{"compound": "rhombohedral Hg2NiTeO6", "space_group": "R-3, #148", "method": "HSE06", "calculated least direct gap [eV]": 1.92, "density [g/cm³]": 9.58, "energy above competing phases [meV/atom]": 70}